| Formula | Case | Functional | Remark | Electrostatic potential jump at a sheet hole density of 10×10¹³ cm⁻² [mV] | Electrostatic potential jump at a sheet hole density of 3×10¹³ cm⁻² [mV] | Electrostatic potential jump at a sheet hole density of 1×10¹³ cm⁻² [mV] | Step in electrostatic potential with no mobile charge carriers [mV] | Electrostatic potential step at ne = 1×10¹³ cm⁻² [mV] | Electrostatic potential step at ne = 3×10¹³ cm⁻² [mV] |
|---|---|---|---|---|---|---|---|---|---|
| CuInP2S6-type monolayer of AgBiP2Se6 in its polar form | the polar form is taken with its dipole pointing up, doped by two symmetric gates, carriers at 300 K, atoms held fixed, steps are vacuum above minus below, each extrapolated to the plane midway between the outermost atoms | r2SCAN+rVV10 | not checked against measurements | 58.9 | 73.0 | 76.7 | 78.3 | 80.0 | 82.2 |